Computed values

When the aqueous cleavage of the Ti-N bond of Ti(NH2)3-NHTi(NH2)3 (a cluster model of a nitrogen-rich nitride of Ti) by H2O2 (keeping its O-O bond) (3 additional explicit H₂O, etchant at 1 mol L⁻¹, path starting with binding of the new group at the metal center) is calculated with r2SCAN-D4/SMD//B3LYP-D4 (remark: this method missed its lab check; in ωB97M-V/SMD it lies below a neighboring minimum, so is no barrier from that side; includes the metal's uptake of water; the metal may hold too few waters; forms with a further bridge, which can be much lower, were left out), the Gibbs free energy difference ΔG at 25 °C of transition state 1 (Ti-O formation accompanied by H transfer) with respect to the sum of the isolated reactants is -368.3 kJ/mol.

We ran optB88-vdW//r2SCAN+rVV10 on the reaction Hf(NMe2)4 → C8H23HfN4* + H* (by C-H scission; Hf(NMe2)4 = tetrakis(dimethylamido)hafnium) at a full inhibitor layer of butanethiol (bound by BuSH → C4H9S* + ½ H2; 6.1 per nm²), less one molecule per cell, on bare Cu(111) slab (in-plane cell area 1.48 nm²) (remark: not checked against measurements; a product has no bond to the surface, and might desorb) and found that its ΔE_rxn (separated reactants → adsorbed products) is 0.52 eV.